According to PW6B95-D3(BJ)//ωB97X-D3(BJ), the vapor-phase conversion of TiF4 and AlCl3 into TiClF3 and AlCl2F by exchange of ligands (remark: not checked against measurements) has a 298 K reaction enthalpy of 2.0 kJ mol⁻¹. According to transition-state theory with Eckart tunneling on ωB97M-V//ωB97X-D3(BJ), the gas-phase reaction Hf(CH3O)3Cp + cyclo[NHSiH2NHSiH2] → Hf(NHSiH2NHSiH2(cyclo[CHCHCHCHCH]))(CH3O)3 (second reactant: a molecular model of a silazane ring of two Si; surface modeled: silicon nitride) (remark: not checked against measurements; another of the model's groups binds in the highest saddle, which may lie too low; a structure keeps a stray imaginary mode) has a log10 of the high-pressure-limit rate constant (cm³ molecule⁻¹ s⁻¹) at 100 °C of -25.7, a log10 of the high-pressure-limit rate constant (cm³ molecule⁻¹ s⁻¹) at 200 °C of -23.7, a log10 of the high-pressure-limit rate constant (cm³ molecule⁻¹ s⁻¹) at 300 °C of -22.4 and a log10 of the high-pressure-limit rate constant (cm³ molecule⁻¹ s⁻¹) at 400 °C of -21.4. According to HSE06 on r2SCAN geometries, an In atom (bonded to 5 O; 3.99 Å from the defect) at interstitial H (charge -1; as a hydroxyl; nearest metals Zn at 2.5 Å, Ga at 2.5 Å, Zn at 2.5 Å, In at 2.6 Å and In at 2.8 Å) in amorphous 3:1:1 indium-gallium-zinc oxide (remark: such values missed their lab check, which had only other elements; a learned potential made the glass; it may ionize in a larger cell; metals trap two of the electrons, and in HSE06 such forms are almost never as stable as charge +1; includes a lasting rearrangement of the glass) has a ¹¹⁵In nuclear quadrupole coupling constant (C_Q) of 218 MHz. According to rev-vdW-DF2, an ordered monolayer of the alkene C14H12 (Si-H* + R-CH=CH2 → Si-CH2CH2R*, R = biphenyl-4-yl) on Si(111), with one H on each top Si atom (3.13 molecules per nm², 2 per cell) (remark: this kind of calculation missed its lab check) has a monolayer thickness d between the uppermost atoms of the uncoated substrate and of the molecules, neglecting H of 9.3 Å. According to r2SCAN ΔSCF on r2SCAN+rVV10 geometries, an O atom (in a molecule with no bond to the surface; bonded to H and O; donating an H bond to O; one of 2 alike) of intact adsorbed H2O2 on amorphous SiO2 with 4.1 OH per nm² (coverage 0.69 per nm²) (remark: not checked against measurements; one small patch, and a learned potential made the glass; the surface is metastable, as it has a lower form; less sure, as electrons probably drifted into a level that the hole pulls down) has a ΔBE(O 1s) vs. O bonded to H and O in H2O2(g) of -0.85 eV and a final-state (screening) part of the O 1s shift (relative to O bonded to H and O in gaseous H2O2) of -1.30 eV. According to rev-vdW-DF2//r2SCAN+rVV10, the reaction Si-H* + RuO4 → Si-(RuO4·H)* on (0001)-oriented β-Si3N4 surface exposing 6.0 Si-H sites/nm² and 6.0 NH sites/nm² (lateral cell area: 1.50 nm²) (remark: not checked against measurements) has a reaction energy from the separated reactants to the adsorbed products, with the surface annealed of -2.87 eV. At the PBEsol on rescaled r2SCAN geometries level, a substrate-free layer, 0.24 nm thick, parallel to the (100) plane of PtAl in No. 198 (2 atomic layers thick, both Al/Pt surface layers 0.92 Å above the subsurface Al/Pt layer as cut) (remark: not checked against measurements) shows an energy per atom relative to the bulk crystal at 0 K of 1.099 eV atom⁻¹ and a surface excess energy based on nominal area at 0 K of 1.49 J/m². At the optB88-vdW//r2SCAN+rVV10 level, the reaction [C5H7O2]* + MoCp2H2 → H* + [C5H7O2]MoH(C5H5)2* (MoCp2H2 = bis(cyclopentadienyl)dihydridomolybdenum) at a full inhibitor layer of acetylacetone (enol) (bound by Hacac → C5H7O2* + ½ H2; 3.3 per nm²) on bare Mo(110) (1.54 nm² cell) (remark: not checked against measurements; from a constrained structure, not a true saddle; its electronic state is in doubt) shows a saddle-point energy relative to the isolated reactants of 5.83 eV and an activation barrier from the adsorbed state of 6.57 eV. At the r2SCAN level, an In atom (bonded to 5 O; to 6 O without the defect; 2.54 Å from the defect) at an O vacancy holding one H (charge +1; as H on metal; the missing O was bonded to 2 In, 1 Ga and 1 Zn; nearest metals Ga at 2.0 Å, In at 2.0 Å, In at 2.5 Å, Zn at 2.8 Å and Zn at 3.5 Å) in low-density a-InGaZnO4 model with ρ = 4.75 g·cm⁻³ (remark: not checked against measurements; a learned potential made the glass; without the cell's charged background, about 0.2 eV higher per unit of positive charge; with the core hole its sign may differ) shows an initial-state contribution to the In 1s binding energy shift from the average over In atoms in the defect-free film of 0.35 eV and a change in the atom's initial-state In 1s binding energy on introducing the defect of 0.58 eV. At the PBE0-D3(BJ)//ωB97X-D3(BJ) level, gaseous TeCl(NMe2) (name: chloro(dimethylamido)tellurium) (remark: not checked against measurements) shows a first vertical ionization energy of 8.19 eV, an adiabatic ionization energy (AIE) of 7.72 eV, an EA_v of 0.29 eV, an adiabatic electron affinity (EA_a) of 1.54 eV and a vertical detachment energy of the anion of 2.84 eV. According to HSE06, a substitutional nitrogen impurity at the selenium site in 2H-MoSe2 has a nearest-neighbour N–Mo distance, charge state -1 of 1.99 Å and a Δr(N) from the lattice site, q = -1 of 0.68 Å. According to a collision-limit estimate on ωB97M(2)//PBE0-D3(BJ), the gas-phase reaction RuH2(PF3)4 → RuH(PF3)4 + H (remark: not checked against measurements) has an upper-bound log10 k(p→∞) at 200 °C, with k in s⁻¹ of -19.7, an upper-bound log10 k(p→∞) at 300 °C, with k in s⁻¹ of -13.4 and an upper-bound log10 k(p→∞) at 400 °C, with k in s⁻¹ of -8.9. At the r2SCAN+rVV10 level, a surface O atom (bonded to 3 Ti; 0.1 Å below the adsorbate-free surface's top heavy atom) beside reacted 1,3-dimethylimidazol-2-ylidene (turned into C5H9N2 (with H from the slab, with no bond to the surface)) on TiN(111) with a complete O monolayer at the would-be N positions and 1/3 ML of H bound to O (areal coverage of 1.08 per square nanometer) (remark: an idealized termination; other products may be lower) shows an O–Ti bond length of 1.98 Å. According to optB88-vdW//rev-vdW-DF2, the reaction Ru(C2H5)Cp(CO)2* → Ru(CH3CH)Cp(CO)2* + H* on Ru(0001) (remark: the same calculation in rev-vdW-DF2 missed its lab check) has an energy barrier for the surface reaction from the adsorbed initial state of 0.35 eV and a saddle-point energy with respect to the gaseous reactant of -2.29 eV. At the r2SCAN level, an O atom (bonded to 2 In and 2 Ga; 3.01 Å from the defect) at an O vacancy holding two H (charge 0; as two H on metals; the missing O was bonded to 1 In and 2 Ga; nearest metals Ga at 1.9 Å, Ga at 2.0 Å, In at 2.2 Å, In at 3.2 Å and Ga at 3.2 Å) in amorphous indium-gallium oxide (1:1 In:Ga) (remark: such values missed their lab check; a learned potential made the glass) shows a C_Q (e²qQ/h) of ¹⁷O of 3.23 MHz and an asymmetry ηQ of the quadrupole coupling tensor of 0.08. According to r2SCAN+rVV10, the reaction O-H* + Hf(MeCp)2Me2 → O-Hf(MeCp)Me2* + MeCpH (Hf(MeCp)2Me2 = dimethylbis(methylcyclopentadienyl)hafnium) at a full inhibitor layer of butanethiol (bound by BuSH + OH* → C4H9S* + H2O; 3.3 per nm²), less one molecule per cell, on amorphous HfO2 surface with an OH density of 6.7 nm⁻² (lateral cell area: 1.19 nm²) (remark: an unconfirmed saddle; one patch of a glass that a learned potential made) has an interatomic distance between the reacting hydrogen and carbon atoms at the transition state of 1.31 Å, an interatomic distance between the reacting hafnium and oxygen atoms at the transition state of 2.12 Å, an interatomic distance between the reacting oxygen and hydrogen atoms at the transition state of 1.32 Å, a shortest reacting Hf–C distance at the TS (of 5) of 2.64 Å and a reacting Hf-C distance at the transition state, longest of 5 of 3.55 Å.